With HSE06 on r2SCAN geometries, we obtain for an O atom (bonded to 2 In and 2 Zn; 3.54 Å from the defect) at interstitial H (charge +1; as a hydroxyl; nearest metals Zn at 2.5 Å, In at 2.6 Å, Ga at 2.6 Å, In at 3.3 Å and Ga at 3.4 Å) in a-InGaZnO (In:Ga:Zn = 4:2:3) (remark: such values missed their lab check; a learned potential made the glass; includes a lasting rearrangement of the glass) a NQCC C_Q for ¹⁷O of 2.41 MHz.

With r2SCAN with semicore states, we obtain for an O atom (bonded to 3 In and 1 Zn at 2.10 to 2.25 Å) in a-InGaZnO (In:Ga:Zn = 10:1:1) (sample 3, generated by quenching, no defect introduced) (remark: such values missed their lab check; a learned potential made the glass) a NQCC C_Q for ¹⁷O of 2.69 MHz.

With r2SCAN meta-GGA, we obtain for an O atom (bonded to 1 In and 2 Ga; 3.78 Å from the defect) at interstitial H (charge -1; as a hydroxyl; nearest metals In at 2.6 Å, In at 2.8 Å, Ga at 2.9 Å, Ga at 3.0 Å and Ga at 3.4 Å) in amorphous In-Ga oxide (In:Ga = 1:2) (remark: such values missed their lab check; a learned potential made the glass; metals trap two of the electrons, and in HSE06 such forms are almost never as stable as charge +1) a NQCC C_Q for ¹⁷O of 3.16 MHz and a quadrupole asymmetry parameter η of 0.14.

Calculations on an O atom (bonded to 1 In, 1 Ga and 1 Zn; 2.45 Å from the defect) at interstitial H (charge -1; as H on metal; nearest metals Zn at 1.6 Å, Ga at 1.8 Å, In at 3.0 Å, In at 3.2 Å and Zn at 3.3 Å) in a-InGaZnO (In:Ga:Zn = 2:1:1) with r2SCAN meta-GGA (remark: such values missed their lab check; a learned potential made the glass; usually not the lowest form at this charge) yield a NQCC C_Q for ¹⁷O of 5.13 MHz and a quadrupole asymmetry parameter η of 0.26.

Calculations on an O atom (bonded to 3 In at 2.02 to 2.09 Å) in amorphous In<sub>2</sub>O<sub>3</sub> (a-In<sub>2</sub>O<sub>3</sub>) (sample 3, generated by quenching, no defect introduced) with HSE06 on r2SCAN geometries (remark: such values missed their lab check; a learned potential made the glass) yield a NQCC C_Q for ¹⁷O of 5.47 MHz.

With r2SCAN meta-GGA, we obtain for an O atom (bonded to 2 In and 1 Ga; to 3 In and 1 Ga without the defect; 3.30 Å from the defect) at an O vacancy holding two H (charge +2; as one H on metal and a hydroxyl; the missing O was bonded to 2 In, 1 Ga and 1 Zn; nearest metals Zn at 2.0 Å, Ga at 2.1 Å, In at 2.6 Å, In at 2.7 Å and Ga at 3.3 Å) in underdense amorphous InGaZnO<sub>4</sub> of density 4.75 g/cm³ (remark: such values missed their lab check; a learned potential made the glass) a NQCC C_Q for ¹⁷O of 2.33 MHz and a quadrupole asymmetry parameter η of 0.77.

Calculations on an O atom (bonded to 2 In and 2 Zn; 2.70 Å from the defect) (the higher in coupling of 2 such) at an O vacancy holding one H (charge -1; as H on metal; the missing O was bonded to 3 In and 1 Zn; nearest metals In at 1.7 Å, In at 2.3 Å, In at 2.5 Å, In at 2.5 Å and Zn at 3.5 Å) in amorphous indium-zinc oxide (1:1 In:Zn) with HSE06 on r2SCAN geometries (remark: such values missed their lab check; a learned potential made the glass; it may ionize in a larger cell; metals trap two of the electrons, and in HSE06 such forms are almost never as stable as charge +1) yield a NQCC C_Q for ¹⁷O of -1.85 MHz.

Calculations on an O atom (bonded to 2 In and 2 Ga at 2.04 to 2.20 Å) in a-InGaZnO (In:Ga:Zn = 3:2:1) (sample 2, generated by quenching, no defect introduced) with r2SCAN with semicore states (remark: such values missed their lab check; a learned potential made the glass) yield a NQCC C_Q for ¹⁷O of -2.39 MHz.